At the DFT (PBEsol) level, CaMg2P2O8 (P-3) shows an effective mass of electrons of 0.50 m₀.
According to r²SCAN+D3(BJ)-ATM+SOC, KCdYF6 (P312, #149) has an effective mass of electrons of 0.65 m₀.
At the DFT-LDA level, ZrCoAs (F-43m, #216) shows an effective mass of electrons of 2.27 m₀.
According to HLE16, CaSb2SnO6 (R3, #146) has an effective mass of electrons of 1.14 m₀.
At the LMBJ level, Ca3ZnO4 (Pm, #6) shows an effective mass of electrons of 0.54 m₀.
At the r2SCAN meta-GGA level, CdSnGe2O6 (R3, #146) shows an effective mass of electrons of 0.87 m₀.
At the revTPSS level, Na2GeBr2Cl2 (Cmmm, #65) shows an effective mass of electrons of 0.55 m₀.
At the r2SCAN meta-GGA level, Mg2HgZnTe4 (R3m) shows an effective mass of electrons of 0.10 m₀.
At the LAK level, MgBeZn2Se4 (R3m, #160) shows an effective mass of electrons of 0.19 m₀.
At the DFT (PBEsol) level, Li4BaN2 (I41/amd) shows an effective mass of electrons of 0.30 m₀.
At the DFT (PBEsol) level, MgHgZnS3 (Pmm2) shows an effective mass of electrons of 0.15 m₀.
At the DFT (PBEsol) level, Au2ZnSiSe2S2 (C2, #5) shows an effective mass of electrons of 0.21 m₀.
According to r2SCAN meta-GGA, RbLaF4 (P4/mmm, #123) has an effective mass of electrons of 3.23 m₀.
According to DFT (PBEsol), CaSn2Te3 (Immm) has an effective mass of electrons of 0.12 m₀.
According to r2SCAN meta-GGA, HfV3S6 (R-3, #148) (remark: doubtful) has an effective mass of electrons of 1.66 m₀.
At the r²SCAN+D3(BJ) level, PdO2 (P-3m1, #164) shows an effective mass of electrons of 0.76 m₀.
At the DFT (PBEsol) level, ordered Sr0.5Ca0.5SnO3 (Imm2, #44) shows an effective mass of electrons of 0.36 m₀.
At the r²SCAN+D3(BJ)-ATM level, RbScC2S6 (R-3, #148) (remark: doubtful) shows an effective mass of electrons of 0.77 m₀.
At the r2SCAN meta-GGA level, ordered Mg0.25Cd0.5Zn0.25Se (R3m, #160) shows an effective mass of electrons of 0.13 m₀.
At the PBEsol+D3 level, MgCdHgSe3 (P3m1, #156) shows an effective mass of electrons of 0.05 m₀.
At the r2SCAN meta-GGA level, CaCd2Zn2Se5 (R3m) shows an effective mass of electrons of 0.13 m₀.
At the DFT (PBEsol) level, MgSnN2 (I-42d) shows an effective mass of electrons of 0.13 m₀.
At the WC level, LiLuS2 (P-3m1) shows an effective mass of electrons of 0.50 m₀.
According to vdW-DF2, Rb2LaBiTe4 (P2/m, #10) has an effective mass of electrons of 0.22 m₀.